Simulation summary

When zircon-type ytterbium arsenate (under uniaxial strain of -1.5% in the [001] direction) is calculated with HSE12 (remark: 4f levels left out), the computed band gap is 6.64 eV.
When LiYO2 [P4/nmm] (on the lattice of LiBiO2) is calculated with TPSS, the median photon energy hν for optical transitions is 8.021 eV.